Calculated properties

Within HSE06 on r²SCAN geometries, heavily indium-doped Si3Ge (P-4m2) with 4.17% silicon-site substitution (1.5×10²¹ cm⁻³) (ordered alloy, periodic array of neutral dopants, site beside 2 Si and 2 Ge, at the undoped r2SCAN lattice, site symmetry mm2, no spin-orbit coupling) (remark: not checked against measurements; another form is close in energy, and other methods may prefer it) is found to have a ΔE on doping of the lowest split VBM level of 0.261 eV, a spectral weight w of the lowest-lying state split from the VB edge of 43 %, a doping-induced shift of the second-lowest sublevel of the split valence band edge of 0.329 eV and a spectral weight w of the second-lowest-lying state split from the VB edge of 42 %. SiGe (F-43m) with In replacing 3.7% of the Si atoms (8.7×10²⁰ cm⁻³) (ordered alloy, neutral dopants in a periodic supercell, undoped r2SCAN lattice parameters, without SOC) was studied in LAK on r²SCAN geometries (remark: not checked against measurements), where its ΔE on doping of the lowest split VBM level equals -0.529 eV, its spectral weight w of the lowest-lying state split from the VB edge equals 22 %, its doping-induced shift of the second-lowest sublevel of the split valence band edge equals 0.280 eV and its spectral weight w of the second-lowest-lying state split from the VB edge equals 76 %. InGaZnO4 (R3m) with Al on 25% of the Zn sites (3.1×10²¹ cm⁻³) (crystal with Ga and Zn in separate layers, periodic array of neutral dopants, at the undoped r2SCAN lattice, no spin-orbit coupling) was studied in HSE06 on r²SCAN geometries (remark: not checked against measurements; the valence band edge is ill-defined), where its ΔE on doping of the lowest split VBM level equals -0.805 eV, its spectral weight w of the lowest-lying state split from the VB edge equals 17 %, its doping-induced shift of the second-lowest sublevel of the split valence band edge equals -0.630 eV, its spectral weight w of the second-lowest-lying state split from the VB edge equals 14 %, its shift on doping of the third-lowest level into which the valence band edge splits equals -0.302 eV and its spectral weight of the third-lowest level into which the valence band edge splits equals 37 %. Within HSE06 on r²SCAN geometries, hexagonal SiC (4H, P6₃mc) with 3.0×10²¹ B atoms/cm³ occupying 6.25% of the C positions (periodically repeated neutral dopants, k site coordinated by 4 Si, r2SCAN lattice constants of the pristine host, site symmetry 3m, no SOC) (remark: not checked against measurements; another form is close in energy, and other methods may prefer it; its carriers are neither clearly free nor bound; the valence band edge is ill-defined) is found to have a ΔE on doping, lowest split VBM level (minority spin) of -0.203 eV, a VBM spectral weight in the lowest of its split levels (minority spin) of 56 %, a shift due to doping of the second-lowest minority-spin level arising from the splitting of the valence band maximum (VBM) of 1.334 eV and a 2nd-lowest Ev sublevel spectral weight (minority spin) of 38 %. bulk SiGe (F-43m) in which In substitutes for 6.25% of the Ge (N_In = 1.5×10²¹ cm⁻³) (ordered alloy, neutral dopants in a periodic supercell, undoped r2SCAN lattice parameters, without SOC) was studied in HSE06 on r²SCAN geometries (remark: not checked against measurements), where its ΔE on doping of the lowest split VBM level equals -1.022 eV, its spectral weight w of the lowest-lying state split from the VB edge equals 9 %, its doping-induced shift of the second-lowest sublevel of the split valence band edge equals 0.259 eV and its spectral weight w of the second-lowest-lying state split from the VB edge equals 89 %. heavily tin-doped In2O3 (Ia-3) with 6.25% indium-site substitution (1.9×10²¹ cm⁻³) (periodically repeated neutral dopants, site with 6 O neighbors and point symmetry -3, r2SCAN lattice constants of the pristine host, no SOC) was studied in TASK on r²SCAN geometries (remark: not checked against measurements; another form is close in energy, and other methods may prefer it), where its ΔE on doping of the lowest split VBM level equals -0.126 eV, its spectral weight w of the lowest-lying state split from the VB edge equals 16 %, its doping-induced shift of the second-lowest sublevel of the split valence band edge equals -0.075 eV and its spectral weight w of the second-lowest-lying state split from the VB edge equals 79 %. monoclinic β-Ga2O3 (C2/m) with 4.17% of the Ga atoms replaced by La (1.6×10²¹ cm⁻³) (ordered neutral dopants, site CN = 6 (O neighbors), undoped-host lattice (r2SCAN), site sym. m, w/o SOC) was studied in LAK on r²SCAN geometries (remark: not checked against measurements), where its ΔE on doping of the lowest split VBM level equals -0.061 eV, its spectral weight w of the lowest-lying state split from the VB edge equals 7 %, its doping-induced shift of the second-lowest sublevel of the split valence band edge equals 0.002 eV and its spectral weight w of the second-lowest-lying state split from the VB edge equals 73 %. Within HSE06 on r²SCAN geometries, SiC (polytype 3C, space group F-43m, dopant Sn, C-site dopant occupancy 6.25%, concentration 3.0×10²¹ cm⁻³) (neutral dopants arranged periodically, fixed undoped r2SCAN cell, without spin-orbit interaction) (remark: not checked against measurements; the valence band edge is ill-defined) is found to have a ΔE on doping of the lowest split VBM level of -0.642 eV, a spectral weight w of the lowest-lying state split from the VB edge of 58 %, a doping-induced shift of the second-lowest sublevel of the split valence band edge of 1.255 eV and a spectral weight w of the second-lowest-lying state split from the VB edge of 35 %.